[PBEsol] Zr6PtIn (space group Pm-3): density of states within about 0.4 eV of the Fermi energy = 1.029 states/eV per atom
[HISS] YCu3Al2 (space group Cmmm), neutral Cu vacancy defect (Vac_{Cu}) (8-fold site), periodic cell with 36 atoms: density of states within about 0.4 eV of the Fermi energy = 0.317 states/eV per atom
[PBEsol] TiSi4TaC6 (space group P3m1), P-for-Si substitution (P_{Si}) (site 1 of 4), on 1 of 16 sublattice sites: density of states within about 0.4 eV of the Fermi energy = 0.179 states/eV per atom
[HISS] Hf6PtIn2 (space group P-62m), neutral Hf vacancy (14-fold site), 27-atom cell: density of states within about 0.4 eV of the Fermi energy = 0.588 states/eV per atom
[LDA (VWN)] MnCrIr6 (space group P-6m2): density of states within about 0.4 eV of the Fermi energy = 0.939 states/eV per atom, spin polarisation near the Fermi level = 30.05 %, largest atomic spin magnetic moment = 2.066 μB
[PBEsol] Ba2P (space group Cmce), S-for-P substitution (S_{P}), on 1 of 8 sublattice sites: density of states within about 0.4 eV of the Fermi energy = 0.748 states/eV per atom
[GAM] famatinite Cu3SbS4 (space group I-42m), N-for-S substitution (N_{S}), dopant: N, 12.5%: density of states within about 0.4 eV of the Fermi energy = 0.435 states/eV per atom
[PBEsol] BaMg2PtSi (space group I4mm): density of states within about 0.4 eV of the Fermi energy = 0.448 states/eV per atom
[PBEsol] V4AgGaC2 (space group P-6m2): density of states within about 0.4 eV of the Fermi energy = 0.568 states/eV per atom
[HSE06] Ti5TaIr2 (space group P-4m2), neutral Ti vacancy defect (Vac_{Ti}) (site 1 of 2), periodic cell with 32 atoms: density of states within about 0.4 eV of the Fermi energy = 0.819 states/eV per atom
[r²SCAN+rVV10] Sn2Te3 (space group R-3m), neutral H interstitial defect (H_{i}), periodic cell with 35 atoms: density of states within about 0.4 eV of the Fermi energy = 0.461 states/eV per atom
[r²SCAN-L] Ti5Ge3 (space group P63/mcm): density of states within about 0.4 eV of the Fermi energy = 0.741 states/eV per atom